DFT results

crystal, symmetry, case, method, remark, result
amorphous In-Zn oxide (In:Zn = 5:1), -, "O atom (bonded to 4 In at 2.16 to 2.32 Å) (the lower in coupling of 2 such), defect-free, quenched sample 2", LAK on r²SCAN geometries, such values missed their lab check; a learned potential made the glass, oxygen-17 quadrupolar coupling C_Q -2.80 MHz
non-crystalline InGaZnO4 carrying 6.9 OH per nm² of surface, -, "surface O atom (bonded to Ga, and to Mo of the adsorbate; 0.5 Å below the adsorbate-free surface's top heavy atom; one of 2 alike) beside the adsorbed product of the step O-H* + O-MoO2Cl* → (O)2MoO2* + HCl (earlier: MoO2Cl2 binds at O-H and loses Cl as HCl), at a coverage of 0.86/nm²", r²SCAN on r²SCAN+rVV10 geometries, "one small patch, and a learned potential made the glass; the surface is metastable, as it has a lower form; the product may have lower forms", Q_Bader of O (ground state) -1.14 e; Bader charge of O with the core hole (hole charge included) -0.70 e; max–min spread in initial-state O 1s chemical shifts among like atoms 0.08 eV
amorphous InGaZnO_x (In/Ga/Zn molar ratio 3/2/1), -, "O atom (bonded to 2 In, 1 Ga and 1 Zn; 3.96 Å from the defect) at an O vacancy holding one H (charge +1; as H on metal; the missing O was bonded to 2 In and 1 Zn; nearest metals In at 1.9 Å, Zn at 2.3 Å, In at 2.6 Å, Ga at 2.9 Å and Ga at 3.3 Å)", LAK on r²SCAN geometries, such values missed their lab check; a learned potential made the glass; includes a lasting rearrangement of the glass, oxygen-17 quadrupolar coupling C_Q 0.98 MHz
TaSi2, "P6222, hexagonal", "randomly located silicon vacancy defects (V_Si), defect-to-lattice-site ratio 3.2:100, corresponding to 5% of the silicon positions", DFT (PBEsol), -, "RMS atomic displacement from lattice sites 0.05 Å; largest principal strain against the perfect crystal at equal volume (in any cell, uncertain by up to 2 points) 0.2 %"